Computed values

crystal	functional	remark	forward activation barrier from the adsorbed reactant [eV]	transition-state level on the energy profile, with the gas-phase reactant as zero [eV]
cleavage of bromine from surface-bound MoBr4, with MoBr3 and Br both staying adsorbed, on tetragonal MoSi2(112) terminated by silicon	rev-vdW-DF2	this method missed its lab check; it probably has a faster way to split	0.05	-2.93